DFT results

r2SCAN meta-GGA gives LuSc<sub>3</sub>As<sub>4</sub> [Pm-3m, no. 221] a volumetric mass density of 5.97 g/cm3, a formation energy with respect to competing phases of 14 meV atom⁻¹, a cohesive energy per atom of 5.08 eV/atom and a Fermi-level density of states of 0.10 per eV per atom.
r2SCAN meta-GGA predicts that Nd5Pt3 [P63/mcm] has a volumetric mass density of 10.31 g/cm3, a formation energy with respect to competing phases of 39 meV atom⁻¹ and a Fermi-level density of states of 0.73 per eV per atom.
r2SCAN+U predicts that Y<sub>2</sub>Mg<sub>2</sub>O<sub>5</sub> [Pnnm, no. 58] has a volumetric mass density of 4.31 g/cm3.
r2SCAN meta-GGA predicts that Zn<sub>8</sub>PtTe<sub>7</sub> [F-43m, no. 216] has a volumetric mass density of 6.04 g/cm3, a formation energy with respect to competing phases of 144 meV atom⁻¹ and a cohesive energy per atom of 2.52 eV/atom.
r2SCAN+D4 gives 1T-titanium ditelluride [P-3m1, no. 164] a volumetric mass density of 6.06 g/cm3 and a Fermi-level density of states of 0.414 per eV per atom. Experimentally, it has a density of 6.24 g/cm³.
r2SCAN meta-GGA gives Pt3In2 [Pnma] a volumetric mass density of 14.65 g/cm3, a formation energy with respect to competing phases of 40 meV atom⁻¹, a cohesive energy per atom of 4.91 eV/atom and a Fermi-level density of states of 0.30 per eV per atom.
r2SCAN meta-GGA gives KB4CN3 [P-6m2] a volumetric mass density of 1.76 g/cm3, a formation energy with respect to competing phases of 28 meV atom⁻¹ and a cohesive energy per atom of 6.28 eV/atom.
r2SCAN+rVV10 gives KNa<sub>2</sub>Te [R3m, no. 160] a volumetric mass density of 2.31 g/cm3, a formation energy with respect to competing phases of 192 meV atom⁻¹, a cohesive energy per atom of 2.14 eV/atom and a Fermi-level density of states of 0.21 per eV per atom.
r2SCAN meta-GGA predicts that MnPt5 [Cmmm] has a volumetric mass density of 18.89 g/cm3, a formation energy with respect to competing phases of -4 meV atom⁻¹, a cohesive energy per atom of 5.63 eV/atom and a Fermi-level density of states of 0.77 per eV per atom.
r2SCAN meta-GGA gives NaZr<sub>2</sub>N<sub>3</sub> [P-3m1, no. 164] a volumetric mass density of 5.30 g/cm3, a formation energy with respect to competing phases of -115 meV atom⁻¹ and a cohesive energy per atom of 6.07 eV/atom.
r2SCAN meta-GGA gives La2GeS [I41/amd] a volumetric mass density of 5.59 g/cm3, a formation energy with respect to competing phases of -11 meV atom⁻¹, a cohesive energy per atom of 5.42 eV/atom and a Fermi-level density of states of 0.19 per eV per atom.
r2SCAN+rVV10 predicts that AlTaWO<sub>6</sub> [Cmmm, no. 65] has a volumetric mass density of 8.57 g/cm3, a formation energy with respect to competing phases of 73 meV atom⁻¹ and a cohesive energy per atom of 6.99 eV/atom.
r2SCAN meta-GGA gives Ba<sub>2</sub>Y<sub>2</sub>Sc<sub>6</sub>In<sub>4</sub>O<sub>3</sub> [I4/mmm, no. 139] a volumetric mass density of 5.28 g/cm3, a formation energy with respect to competing phases of 51 meV atom⁻¹, a cohesive energy per atom of 4.66 eV/atom and a Fermi-level density of states of 0.31 per eV per atom.
DFT (PBEsol) gives Sc<sub>2</sub>Hf<sub>2</sub>TaSi<sub>3</sub> [Cmcm, no. 63] a volumetric mass density of 8.48 g/cm3, a formation energy with respect to competing phases of 106 meV atom⁻¹ and a Fermi-level density of states of 0.72 per eV per atom.
r2SCAN meta-GGA predicts that Na2Li2BaMo3O12 [I41/acd] (no spin) has a volumetric mass density of 3.99 g/cm3 and a cohesive energy per atom of 5.27 eV/atom.
r2SCAN+rVV10 gives Ag<sub>3</sub>TaTe<sub>4</sub> [P-43m, no. 215] a volumetric mass density of 6.58 g/cm3 and a cohesive energy per atom of 3.70 eV/atom.
r2SCAN+rVV10 predicts that Pb2PdMoO6 [P21/m] has a volumetric mass density of 7.39 g/cm3, a formation energy with respect to competing phases of 118 meV atom⁻¹ and a cohesive energy per atom of 4.84 eV/atom.
r2SCAN meta-GGA predicts that Ba<sub>6</sub>Zn<sub>6</sub>Ge<sub>6</sub>O<sub>23</sub>(O<sub>2</sub>) [P1, no. 1] has a volumetric mass density of 5.08 g/cm3, a formation energy with respect to competing phases of 37 meV atom⁻¹ and a cohesive energy per atom of 4.87 eV/atom.
r2SCAN meta-GGA gives La3BiO6 [Ia-3] a volumetric mass density of 6.62 g/cm3, a formation energy with respect to competing phases of 51 meV atom⁻¹ and a cohesive energy per atom of 6.17 eV/atom.
r2SCAN meta-GGA predicts that LiMgScNb<sub>6</sub>O<sub>11</sub> [P2<sub>1</sub>/m, no. 11] has a volumetric mass density of 5.59 g/cm3 and a cohesive energy per atom of 6.58 eV/atom.
r2SCAN+rVV10 predicts that Mg5Sc10Zr2Te21Se3 [P3m1] (no spin) has a volumetric mass density of 4.81 g/cm3 and a cohesive energy per atom of 4.32 eV/atom.
r2SCAN meta-GGA predicts that KHf2TaN4 [P63mc] has a volumetric mass density of 10.27 g/cm3, a formation energy with respect to competing phases of 104 meV atom⁻¹, a cohesive energy per atom of 6.53 eV/atom and a Fermi-level density of states of 0.16 per eV per atom.
r2SCAN meta-GGA gives Hf<sub>2</sub>TiSi<sub>4</sub>SbSe [Amm2, no. 38] a volumetric mass density of 7.65 g/cm3, a formation energy with respect to competing phases of 27 meV atom⁻¹, a cohesive energy per atom of 5.28 eV/atom and a Fermi-level density of states of 0.20 per eV per atom.
r2SCAN meta-GGA predicts that NaRuO<sub>3</sub> [P-31c, no. 163] has a volumetric mass density of 4.63 g/cm3, a formation energy with respect to competing phases of 7 meV atom⁻¹ and a cohesive energy per atom of 4.58 eV/atom.